Calculated properties

With DD-RSH-CAM, we obtain for the Pd interstitial (Pd<sub>i</sub>) in zinc blende ZnTe a closest palladium–zinc distance, charge state +1 of 2.74 Å and a closest palladium–zinc distance, charge state 0 of 2.55 Å.